DFT results

According to LDA, the rutile ZnF2 (001) surface (7.8 Å thick) has a theoretical energy gap of 3.93 eV. In the lab, bulk ZnF2 (P42/mnm) shows a band gap of 7.0 eV. According to PBEsol+D3(BJ), a two-dimensional structure of Sb2Te3 (R-3m) (thickness of 2 layers) has a CBM depth below vacuum of 4.35 eV. According to HSE06, the ordered AlAs0.5Sb0.5 (11-20) surface (R3m) (8.5 Å thick) has an IP of 5.48 eV. According to r²SCAN, a two-dimensional structure of ordered Al0.5Ga0.5Te0.25Se0.25S0.5 (remark: doubtful) has a CBM depth below vacuum of 3.95 eV. At the PBEsol level, YSc2InN4 (I-4m2) shows an electron effective mass m* of 0.28 m0. At the HSE06@PBE level, the PbCdSeTe (11-20) surface (R3m) (4.4 Å thick) shows a theoretical smallest valence-to-conduction band gap at the same k-point of 2.832 eV. According to LDA, Ga4PN3 (P-43m) has a theoretical energy gap between occupied and unoccupied states of 0.000 eV. At the PBEsol level, a neutral vacancy on the silicon sublattice (VSi) in SiC (P6_3/mmc) (36-site supercell, μ_Si at the Si-rich limit) shows a formation energy E_f of 2.67 eV. At the r²SCAN level, Cd2HF3 (Pn-3m) shows a theoretical density of 6.123 g/cm^3, a mean nearest-neighbour distance of 2.318 Å, an a-axis lattice constant of 5.353 Å, an average bond length from F to its 4 closest atoms of 2.318 Å and an average bond length from H to its 4 closest atoms of 2.318 Å. At the PBE level, Ga2NAs (P3m1) shows an electronic DOS in a window of about ±0.2 eV centered on the Fermi energy of 0.130 states/eV per atom. According to TPSS, neutral interstitial lithium (Li_i) in ordered Zr0.25Ti0.75O2 (P1) (24-atom cell, chemical potentials of the pure elements) (remark: doubtful: it includes the strain energy of another functional's geometry) has a formation energy E_f of -0.43 eV. At the PET-OMat-S (machine-learned potential) level, FeCo2Ni3 (C2/m) shows an E_f of -0.01 eV atom⁻¹.